Within AM05, tetragonal Ta5RhPt4 (101) (#123) (film thickness 11.1 Å) (remark: doubtful: it includes the strain energy of another functional's geometry) is found to have a specific surface energy of 3.20 J/m^2.
Within GGA-PBEsol, tetragonal Ti3NbFe2 (110) (#123) (film thickness 6.2 Å) is found to have a specific surface energy of 2.45 J/m^2.
trigonal MgPb2SSe2 (11-20) (#156) (film thickness 8.2 Å) was studied in GGA-PBEsol, where its specific surface energy equals 0.37 J/m^2.
The (11-20) surface of Zr3NbAl2C2 (P3m1) (8.1 Å film) was studied in r²SCAN, where its specific surface energy equals 2.15 J/m^2.
orthorhombic CaNiSi2 (001) (#63) (film thickness 5.8 Å) was studied in LDA (remark: doubtful: it includes the strain energy of another functional's geometry), where its specific surface energy equals 1.65 J/m^2.
Within vdW-DF3-opt1, orthorhombic SrMgZn2F8 (010) (#65) (film thickness 7.0 Å) (remark: doubtful: it includes the strain energy of another functional's geometry) is found to have a specific surface energy of 0.52 J/m^2.
The (100) surface of LaRhSiN (P4/nmm) (7.9 Å film) was studied in GGA-PBEsol, where its specific surface energy equals 1.64 J/m^2.
Within LDA, tetragonal CoPt2Ni (100) (#139) (film thickness 9.4 Å) (remark: doubtful: it includes the strain energy of another functional's geometry) is found to have a specific surface energy of 2.71 J/m^2.
The (100) surface of Rb4GaI5 (I4) (11.2 Å film) was studied in HSE (remark: doubtful: it includes the strain energy of another functional's geometry), where its specific surface energy equals 0.09 J/m^2.
tetragonal Hf5MoRu4 (110) (#123) (film thickness 9.1 Å) was studied in r²SCAN+D3(BJ)-ATM (remark: doubtful: it includes the strain energy of another functional's geometry), where its specific surface energy equals 2.76 J/m^2.
cubic PdNiZnIn (110) (#216) (film thickness 8.7 Å) was studied in r²SCAN, where its specific surface energy equals 1.14 J/m^2.
rhombohedral La2Rh (11-20) (#166) (film thickness 6.4 Å) was studied in PET-OMat-S (machine-learned potential), where its specific surface energy equals 0.79 J/m^2.